DFT results

crystal, space group, system, method, result
Lu2SnN, P63/mmc, -, r²SCAN, phonon-limited resistivity at 300 K along the most conductive direction (r2SCAN) 15.59 μΩ-cm; maximum-to-minimum directional resistivity ratio from the r²SCAN functional 5.38; phonon-limited resistivity at 77 K from the Ziman formula (r2SCAN) 3.70 μΩ-cm; temperature coefficient of the phonon-limited resistivity at 300 K in r2SCAN 0.369 % per K; r2SCAN Drude scattering time τ at 300 K 13.0 fs; plasma energy ħω_p (r2SCAN) 4.19 eV
GaSb (gallium(III) antimonide), Pbcm, -, r2SCAN+rVV10, second-largest principal plasma energy ħω_p as a fraction of the largest 0.57; fraction of incident solar radiation absorbed by a flat surface 39 %; daylight transmittance at a film thickness of 10 nm 12 %; plasmonic figure of merit −ε′/ε″ at 633 nm 0.00; reflectivity R(λ = 633 nm) 61 %; absolute reflectance anisotropy between polarizations at 633 nm 16 points
ordered BiTa2.25Nb0.75S6, P-62m, temperature: 300, r²SCAN, lattice thermal conductivity along [001] at 300 K obtained by solving the BTE with r2SCAN force constants 1.85 W m⁻¹ K⁻¹
CuPd3O4, Pnnm, -, r2SCAN+U, formation energy from the elements -0.71 eV atom⁻¹
ordered PbZr0.75Ti0.25O3, Pm, -, HSEsol, formation energy from the elements -2.56 eV atom⁻¹
Th3RuAsO5, P4/nmm, (102)-oriented surface, r²SCAN, surface energy σ 1.18 J m-2
Zr6SiB11, P-62m, -, r²SCAN, incompressibility 229 GPa
Hf2B2C, R-3m, -, r²SCAN, formation energy from the elements -1.04 eV atom⁻¹